Crystal & Symmetry & System & Functional & Remark & Result \\
\hline
W & Pm$\bar{3}$n, cubic & A15 structure, in tension along [100], other stresses relaxed & RPBE & past the first instability in r2SCAN & true tensile stress at 15% strain 38.8 GPa; true tensile stress at 17.5% strain 40.9 GPa; true tensile stress at 20% strain 42.5 GPa; true tensile stress at 22.5% strain 43.5 GPa; true tensile stress at 25% strain 44.1 GPa; true tensile stress at 27.5% strain 44.5 GPa \\
T-phase (P42/nmc) ZrO$_2$ (100) film with 8 layers of metal ions and vacuum on both sides & - & indexed on a 3.6 × 3.6 × 5.2 Å cell, with 1 NH3 taken up on each face per 37 Å² cell & one-shot HSE06 on r²SCAN+rVV10 orbitals and geometries & not checked against measurements; it may have no barrier to the lower form; sensitive to the arrangement of H; only metastable; the k-mesh can miss a band edge & mean electron affinity χ of the two faces, referenced to the bulk conduction band minimum 1.26 eV \\